First-principles data

crystal  space group  system  theory  remark  result  measured
calcium zinc sulfide CaZnS2  P63mc  -  r2SCAN  -  E_form -1.55 eV/atom  -
Zn2Ti3O8  Cmc21  -  r2SCAN  -  magnetic moment 0.00 μB per atom  -
strontium bismuth oxide SrBi2O6  P-31m  start: r²SCAN  GW (G₀W₀@r²SCAN)  -  theoretical band-gap energy 3.31 eV  optical gap 2.0 eV (diffuse reflectance)
silver vanadium tungsten oxide Ag4VWO8  F-43m  -  r2SCAN  the magnetic order is undecided  maximum atomic magnetic moment μ_max 0.12 Bohr magnetons; saturation magnetic polarisation J_s 0.06 T; magnitude of the spin polarisation P at the Fermi energy 74 %; FM stabilisation energy against the most favourable competing order 3 meV per magnetic atom  -
BeNiAl4O8  R-3m  -  r²SCAN+U  -  atomic volume 8.9 Å^3/atom  -
cesium barium calcium antimonide CsBaCa2Sb2  P4/nmm  -  r²SCAN+rVV10  -  G-modulus 12 GPa; elastic modulus 29 GPa  -
Ba2CaB2N4  C2/m  (1 1 0)-oriented surface  r²SCAN+rVV10  -  E_surf 0.88 J/m2  -
tantalum cobalt silicide Ta2Co3Si  P63/mmc  (21-30)-oriented surface  r2SCAN  -  vacuum work function 4.30 eV  -